First-principles data

Bismuth at the tantalum position (Bi_{Ta}) in orthorhombic Ta3N5 (on the 4c site with 6 N neighbours at a mean 2.08 Å) was studied in HSE06 hybrid DFT, where its d_min(Bi–N), q = +4 equals 2.12 Å, its Δr(Bi) from the lattice site, q = +4 equals 0.71 Å, its d_min(Bi–N), q = 0 equals 2.09 Å, its Δr(Bi) from the lattice site, q = 0 equals 0.09 Å, its d_min(Bi–N), q = -2 equals 2.17 Å and its Δr(Bi) from the lattice site, q = -2 equals 0.09 Å.
Bismuth incorporated on the aluminum sublattice in monoclinic Al₇BN₈ [Cm, #8] (ordered-alloy cell, site 4b, N coordination number 4, mean interatomic distance to these N atoms 1.88 Å) was studied in DD-RSH-CAM, where its d_min(Bi–N), q = +2 equals 2.03 Å, its Δr(Bi) from the lattice site, q = +2 equals 0.03 Å, its d_min(Bi–N), q = +1 equals 2.09 Å, its Δr(Bi) from the lattice site, q = +1 equals 0.13 Å, its d_min(Bi–N), q = 0 equals 2.11 Å and its Δr(Bi) from the lattice site, q = 0 equals 0.17 Å.